Computed values

Q: What does rev-vdW-DF2 give for SiH3SiH2 adsorbed on Co/Si-terminated CoSi(100) precovered with 1.3 iPr-amd per nm² (1.56 nm² cell, iPr-amd: N,N'-diisopropylacetamidinate)?
A: The shortest bond from adsorbate Si to surface Co is 2.28 Å, the shortest bond from adsorbate Si to surface Si is 2.75 Å, the shortest bond from adsorbate H to surface Co is 1.54 Å, the longest Si-H bond length within the adsorbate is 1.80 Å and the Si-Si bond length within the adsorbate is 2.41 Å.